Within a calculation of the electrons' pair interaction (RPA screening on LDA's bands, with Morel-Anderson retardation), cubic Pd3LaS4 in Pm-3n is found to have an effective Coulomb repulsion μ* at a phonon energy scale of 25 meV of 0.16.
TiPd3Pt4 in I4/mmm was studied in a calculation of the electrons' pair interaction (RPA screening on LDA's bands, with Morel-Anderson retardation), where its effective Coulomb repulsion μ* at a phonon energy scale of 25 meV equals 0.21.